Calculated properties

According to DFT (r2SCAN), AgZnVS3O (#1) has a longitudinal speed of sound in a polycrystal of 3.522 km/s, a transverse speed of sound in a polycrystal of 1.945 km/s and an elastic Debye temperature of 233.8 K.

According to DFT-PBEsol, Mg2La3Sn (#65) has a longitudinal speed of sound in a polycrystal of 3.498 km/s, a transverse speed of sound in a polycrystal of 1.853 km/s and an elastic Debye temperature of 199.6 K.